{"compound": "ZnAuZrSc", "space_group": "P4mm", "method": "MACE-MPA-0 (machine-learned potential)", "remark": "without LO-TO splitting", "highest Γ-point phonon frequency [cm^-1]": 196}